DFT-PBE gives a neutral Ga antisite on the As site (GaAs) (site 1 of 2) in Ga₃P₂As [Cm, monoclinic] (supercell of 36 atoms) a computed maximum gap around the Fermi energy of 0.518 eV and a computed HOMO-LUMO gap of 0.000 eV.
DFT-PBE gives a Zn-on-Al substitution (ZnAl) in AlGa₂ScN₄ [P3m1, trigonal] (substituted fraction x = 1/4) a computed maximum gap around the Fermi energy of 2.241 eV and a computed HOMO-LUMO gap of 0.000 eV.
HSE06@PBE gives a Te-on-Br substitution (TeBr) in matlockite-type PbFBr (substituted fraction x = 1/8) a computed maximum gap around the Fermi energy of 1.714 eV, a computed HOMO-LUMO gap of 0.797 eV, a net spin magnetic moment per cell of 1 Bohr magnetons and a largest atomic spin magnetic moment of 0.303 Bohr magnetons.
DFT-HSE06 predicts that Rb₃Cs₃Cl₃IBr₂ [Cmm2, orthorhombic] has a computed maximum gap around the Fermi energy of 5.415 eV and a computed HOMO-LUMO gap of 5.415 eV.